Q: What does optB86b-vdW on r2SCAN geometries give for Pd on N's site in Nb4N3 (I4/mmm) (the lowest of the inequivalent sites) (remark: not checked against measurements)?
A: The solution energy (against bulk Pd and N2) is 6.77 eV.

Q: What does r2SCAN+rVV10//rev-vdW-DF2 give for CNH2 adsorbate on D0₂₃-type ZrAl3(110), Al termination (remark: the same calculation in rev-vdW-DF2 missed its lab check)?
A: The formation energy (against CH4(g), NH3(g) and H2(g)) is 1.92 eV.